DFT results

Compound	Symmetry	System	Functional	Work function [eV]
terbium gold germanide (TbAuGe)	P6_3mc, no. 186	(10-10) facet, outermost layer a half-occupied layer of Tb, subsurface AuGe	r2SCAN meta-GGA	2.40
YAg2In	Fm-3m	(110) surface, ending in YAg2In over YAg2In	r2SCAN meta-GGA	3.82
tungsten nickel phosphide (WNi4P16)	C2/c, no. 15	(100) facet, outermost layer P, subsurface P and 2 Ni	r2SCAN meta-GGA	5.32
HoMgSn intermetallic	I4/mmm, no. 139	(101) facet, outermost layer a half-occupied layer of Mg, subsurface Ho	r2SCAN meta-GGA	3.35
NdAgPb intermetallic	P6_3mc, no. 186	(0001) facet, outermost layer a half-occupied layer of Nd, subsurface Ag	r2SCAN meta-GGA	2.29
La2Ni4GaSb3	P-4m2	(100) surface, ending in LaNi2Sb2 over LaNi2GaSb	r2SCAN meta-GGA	3.98
C36 HfZn2	P6_3/mmc, no. 194	(10-10) facet, outermost layer 2 Zn, subsurface Hf4Zn2	r2SCAN meta-GGA	4.03
Zr4SiC3	P6_3/mmc, no. 194	(10-12) facet, outermost layer a half-occupied layer of Zr, subsurface C, Si, a half-occupied layer of Zr, ZrC, a half-occupied layer of Zr, Zr, 2 C, C, Si, Zr, a half-occupied layer of Zr and ZrC	r2SCAN meta-GGA	3.40
ScTiN2	R-3m	(10-14) surface, ending in ScTiN2 over ScTiN2	r2SCAN meta-GGA	2.44
ScMn6Ge6	P6/mmm	(0001) surface, ending in half a plane of Ge over Ge	r2SCAN meta-GGA	5.02
Sc2Pd2In intermetallic	P4/mbm, no. 127	(100) facet, outermost layer a half-occupied layer of In, subsurface Pd	r2SCAN meta-GGA	4.12
Ta5S8	C2/m	(711) surface, ending in 4 S over 5 Ta	r2SCAN+rVV10	5.03
magnesium zirconium carbide (MgZr4C3)	R-3m, no. 166	(0001) facet, outermost layer Zr, subsurface C	r2SCAN meta-GGA	4.56
HfGeS	P4/nmm, no. 129	(101) facet, outermost layer S, subsurface Ge	r2SCAN meta-GGA	4.80
strontium magnesium iridium oxide (Sr3MgIrO6)	R-3c, no. 167	(01-12) facet, outermost layer a half-occupied layer of O, subsurface a half-occupied layer of O, Sr, O, Ir, O, Sr, O, O and SrMg	r2SCAN meta-GGA	4.13
HfTiCu2Sn4 intermetallic	P4mm, no. 99	(100) facet, outermost layer HfCuSn2, subsurface TiCuSn2	r2SCAN meta-GGA	4.32
iron cobalt germanide (Fe3Co4Ge2)	P-3m1, no. 164	(0001) facet, outermost layer Ge, subsurface Co and Fe	r2SCAN meta-GGA	4.93
tungsten nitride (W2N)	P6_3/mmc, no. 194	(0001) facet, outermost layer a half-occupied layer of N, subsurface W	r2SCAN meta-GGA	5.73
yttrium nickel carbide (YNiC2)	Amm2, no. 38	(100) facet, outermost layer Y, subsurface NiC2	r2SCAN meta-GGA	3.79
lanthanum palladium germanide (La3Pd4Ge4)	Immm, no. 71	(114) facet, outermost layer Ge, subsurface Ge and LaPd	r2SCAN meta-GGA	3.60
Ti6Ir7Al16 intermetallic	Fm-3m, no. 225	(100) facet, outermost layer a half-occupied layer of Al, subsurface 4 Al and Ti	r2SCAN meta-GGA	3.97
Sc3Mn3Al7Si5	P63/mmc	(0001) surface, ending in Sc3AlSi3 over 3 Al	r2SCAN meta-GGA	4.06
Cu10Hg3Zn2Sn5S20	C2	(20-1) surface, ending in Cu over S, Sn and CuS2	r2SCAN meta-GGA	5.41
Sc3PN	Cmcm, no. 63	(001) facet, outermost layer ScP, subsurface Sc	r2SCAN meta-GGA	2.97
BaPd5 intermetallic	P6/mmm, no. 191	(0001) facet, outermost layer 3 Pd, subsurface BaPd2	r2SCAN meta-GGA	5.03
terbium iron boride (Tb4Fe3B6)	C2/m, no. 12	(001) facet, outermost layer 2 Tb, subsurface Fe	r2SCAN meta-GGA	3.41
Ca4PdGa3	Pmm2	(100) surface, ending in Ca2Ga2 over Ca2PdGa	r2SCAN meta-GGA	3.00
Ba3Au2In4 intermetallic	C2/m, no. 12	(100) facet, outermost layer Au, subsurface In	r2SCAN meta-GGA	3.01
ErPtIn	P-62m	(0001) surface, ending in Er3Pt over Pt2In3	r2SCAN meta-GGA	3.15
scandium telluride (Sc8Te3)	C2/m, no. 12	(001) facet, outermost layer a half-occupied layer of Te, subsurface 2 Sc	r2SCAN meta-GGA	3.65
SrCa2Ag intermetallic	Cmcm, no. 63	(100) facet, outermost layer SrCa2Ag, subsurface SrCa2Ag	r2SCAN meta-GGA	2.76
MnTaV2O8	Cmmm	(110) surface, ending in 2 O over 2 V	r2SCAN meta-GGA	5.75